Calculated properties

An O atom (bonded to 2 In, 1 Ga and 1 Zn; 3.95 Å from the defect) at an O vacancy (charge 0; the missing O was bonded to 1 In, 1 Ga and 2 Zn; nearest metals In at 1.9 Å, Zn at 2.0 Å, Zn at 2.2 Å, Ga at 2.3 Å and Zn at 3.6 Å) in amorphous InGaZnO4 with a low mass density of 5.53 g cm⁻³ was studied in LAK on r2SCAN geometries (remark: such values missed their lab check; a learned potential made the glass), where its ¹⁷O quadrupolar coupling constant C_Q equals 3.29 MHz.